SbPO4 (space group P21/m), (101) surface, ending in O over O and P, from the bulk band edges by HSE06 => E_vac − E_CBM 2.87 eV
Sr6YMn(BO3)6 (space group P-1), (3-10) surface, ending in 2 O over O, from the bulk band edges by r2SCAN+U => E_vac − E_CBM 3.56 eV